Within PBE, a 2D slab of Ga₂SSe (biaxial in-plane strain ε = +4.5%) (remark: doubtful) is found to have an electron affinity of 4.6 eV.
Within PBEsol, a 2D slab of BiSb₃Te₆ is found to have an electron affinity of 4.3 eV.